Computed values

* SiH4 adsorbed on α-quartz SiO2(10-10) with 7.6 vicinal silanols per nm², intact molecule, surface coverage 0.76 nm^-2: RPA@PBEsol//r²SCAN+rVV10 (remark: not checked against measurements) binding energy to the surface (negative if bound) -0.13 eV